According to HSE06 hybrid DFT, FrI₆K₅ (C2/m) has a calculated band-gap energy of 4.84 eV.

At the HSE06 hybrid DFT level, AsLa₃O₃ (C2/m) shows a calculated band-gap energy of 1.69 eV.

According to r2SCAN meta-GGA, As₂NbTi₂ (P4/mbm) has a calculated band-gap energy of 0.00 eV.

At the HSE06 hybrid DFT level, Te (C2/m) shows a calculated band-gap energy of 0.00 eV. Experimentally, Te (trigonal) has a band gap of 0.33 eV (300 K, direct).

At the HSE06 hybrid DFT level, ordered Hg₀.₂Cd₀.₈Se (R3m) shows a calculated band-gap energy of 0.97 eV.

At the HSE06 hybrid DFT level, C₁₆H₁₄ (P2₁) shows a calculated band-gap energy of 3.85 eV.

According to HSE06 hybrid DFT, LaAuSi (P-6m2) has a calculated band-gap energy of 0.00 eV.

According to r2SCAN+rVV10, NbPS₆ (I4₁/acd) has a calculated band-gap energy of 0.65 eV.

At the HSE06 hybrid DFT level, BiPSr₃ (Pm-3m) shows a calculated band-gap energy of 0.39 eV.

According to HSE06 hybrid DFT, CCeClN₂ (P2₁/m) has a calculated band-gap energy of 4.23 eV.

At the r2SCAN meta-GGA level, Cu₁₄PdPt (Amm2) shows a calculated band-gap energy of 0.00 eV.

According to HSE06 hybrid DFT, K2SmPuTe4 (P2/m) (remark: 4f levels left out) has a calculated band-gap energy of 1.88 eV.